Calculated properties

Formula; Space group; System; Theory; Result
lanthanum arsenate (LaAsO₄); #141; P = 16 GPa; DFT-r2SCAN; "min. optical phonon freq. at Γ (imag. as negative) -102.7 cm^-1; relative permittivity ε_r (electronic contribution, averaged over directions) 3.463; directionally averaged long-wavelength refractive index 1.861; birefringence n_∥ − n_⊥ relative to the optic axis 0.069"
HfVO₄; #119; -; DFT-PBE; volume 12.7 A^3/atom
LiYMn2F8; I422; -; PBE+U; heat of formation -3.46 eV atom⁻¹
CaMgAsBr; #25; -; MS2; computed E_gap 1.46 eV